Calculated properties

SevenNet-0 (machine-learned potential) predicts that Mo substituting for Zn (site 2 of 4) in 8H-ZnS [P63mc] (1 in 24) has a substitution energy E_sub of 2.31 eV. DFT-r2SCAN predicts that Pb4MgS4Se (010) [#12] (slab thickness = 8.2 Å) has an EA of 3.14 eV. HSE06+BSE predicts that CsKAs2F8 [C2] has a ground-state direct-exciton binding energy of 2.188 eV, an E_opt (first bright exciton) of 4.127 eV, an onset energy of strong light absorption (abs. coeff. 10/μm) of 4.003 eV, a 589 nm reflectivity of 5.728 % and a RI at 589 nm of 1.629. DFT-HSE06 gives Zn2CdMg2Se5 (100) [#119] (slab thickness = 4.1 Å) a VBM depth below vacuum of 6.42 eV. DFT-PBEsol predicts that AlGaFe3 [#166] has a V/N of 12.9 Å3/atom. DFT-PBEsol predicts that Se on the P site (site 5 of 7) in Al5Ga2P7 [#160] (1/21 substitution) (remark: doubtful) has a net spin magnetisation per cell of 0.291 Bohr magnetons and a max. atomic spin moment ms of 0.007 Bohr magnetons. PBEsol+DMFT gives Pt substituting for Co (11-fold site) in CuCo2Sn2 [P2/c] (1 in 12) a largest persistent d-electron local moment in the paramagnet of 0.299 Bohr magnetons and a highest instantaneous on-site magnetic moment of the d electrons of 1.387 Bohr magnetons. MS-PBEl predicts that NiThSi (100) [#109] (slab thickness = 8.1 Å) has a vacuum work function of 3.57 eV.